ScNiSn (F-43m, No. 216) / r²SCAN / electron-phonon coupling strength λ 0.542 / electronic mean free path ℓ at room temperature 3.393 nm
Sn3Te2I2 (C2/m, No. 12) / r²SCAN+rVV10 / formation energy per atom -0.5 eV per atom
W2Ru3Cu3 (Amm2) / GGA-PBEsol / lowest ω_opt(Γ) (< 0 if imaginary) 95.35 cm^-1 / electron-phonon coupling strength λ 0.435 / electronic mean free path ℓ at room temperature 4.464 nm
BeMgSe2 (I-42d, No. 122) / PET-OMAD-S (machine-learned potential) / elastic stiffness c44 36.68 GPa / VRH Poisson's ratio 0.305 / speed of sound (longitudinal, polycrystalline) 4.985 km s⁻¹ / aggregate shear-wave velocity VS 2.639 km s⁻¹ / Debye temperature from elastic wave velocities 318.2 K
CuIrGeS4 (Imma, No. 74) / r²SCAN+D3(BJ) / average volume per atom 17 Å^3/atom
HfVAl2 (P4/mmm, No. 123) / LDA / DOS near EF (about ±0.2 eV) 0.655 states/eV per atom / Fermi-surface average of vF 3.761 10⁵ m/s
SrMnCuP2 (I-4m2, No. 119) / r²SCAN (remark: not the ground state; doubtful) / elastic stiffness c44 24.23 GPa / VRH Poisson's ratio 0.289 / speed of sound (longitudinal, polycrystalline) 4.793 km s⁻¹ / aggregate shear-wave velocity VS 2.612 km s⁻¹ / Debye temperature from elastic wave velocities 326.2 K
NaK2Cl3 (I4/mmm, No. 139) / HSE06 (remark: doubtful: it includes the strain energy of another functional's geometry) / formation energy per atom -2.0 eV per atom
HfPdGa (P-6m2, No. 187) / mBEEF / DOS near EF (about ±0.2 eV) 0.574 states/eV per atom / Fermi-surface average of vF 4.850 10⁵ m/s
MgSc2O4 (R3m, No. 160) / GGA-PBEsol / elastic stiffness c13 96.85 GPa / elastic stiffness c33 245.2 GPa / elastic stiffness c44 56.75 GPa / VRH Poisson's ratio 0.310 / speed of sound (longitudinal, polycrystalline) 8.277 km s⁻¹ / aggregate shear-wave velocity VS 4.346 km s⁻¹
Nb2Pd (I4/mcm, No. 140), -2.4% isotropic strain within the (001) plane / HSE06 (remark: without LO-TO splitting) / highest Γ-point phonon frequency 300 cm^-1
B3N2As (I-4m2, No. 119), +2.25% [110] uniaxial strain, lateral dimensions fixed / DD-r²SCANH / calculated lowest direct band-gap energy E_dir 2.117 eV